First-principles data

[RPBE] O diffusion along the coincidence interface of Mo(110) with N-terminated wurtzite AlN(000-1), lattices matched 6:5 by surface cells, in-plane rotation 19.5°, AlN lattice strained to fit by 1.4% and -0.6% (remark: the same calculation in r2SCAN missed its lab check; an idealized interface; the path in the bulk is nearly flat, and its top is unsure): activation energy in the easiest direction minus the bulk value = 2.06 eV, ΔQ + E_seg for the direction of lowest activation energy, with ΔQ = Qgb − Q_bulk = -0.36 eV
[RPBE] F diffusion along the coincidence interface of Ru(0001) with Si-terminated 3C-SiC(111), matched at 4:3 surface cells, rotated by 30°, SiC strained by 1.4% and 1.4% (remark: the same calculation in r2SCAN missed its lab check; an idealized interface; not relaxed in its magnetic state): activation energy in the easiest direction minus the bulk value = -0.17 eV, ΔQ + E_seg for the direction of lowest activation energy, with ΔQ = Qgb − Q_bulk = -3.07 eV
[DFT-HSE06] Si self-diffusion along the Σ11 (113)[1-10] symmetric tilt grain boundary in diamond-cubic Si, charge 0 (remark: not checked against measurements; not relaxed in its magnetic state): activation energy in the easiest direction minus the bulk value = -1.53 eV
[RPBE] Mg diffusion along the Σ19 (331)[1-10] symmetric tilt grain boundary in fcc Al (remark: the same calculation in r2SCAN missed its lab check; may depend on the cell's width): activation energy in the easiest direction minus the bulk value = -0.25 eV, ΔQ + E_seg for the direction of lowest activation energy, with ΔQ = Qgb − Q_bulk = -0.48 eV
[DFT-r2SCAN] W diffusion along the Σ17 (530)[001] symmetric tilt grain boundary in bcc Mo (remark: this method missed its lab check; may depend on the cell's width): activation energy in the easiest direction minus the bulk value = -2.01 eV, ΔQ + E_seg for the direction of lowest activation energy, with ΔQ = Qgb − Q_bulk = -2.00 eV
[DFT-PBEsol] GB diffusion of Ru in the Σ5 (310)[001] symmetric tilt GB of fcc Rh (remark: the same calculation in r2SCAN missed its lab check; may depend on the cell's width; not relaxed in its magnetic state): activation energy in the easiest direction minus the bulk value = -2.87 eV, ΔQ + E_seg for the direction of lowest activation energy, with ΔQ = Qgb − Q_bulk = -2.96 eV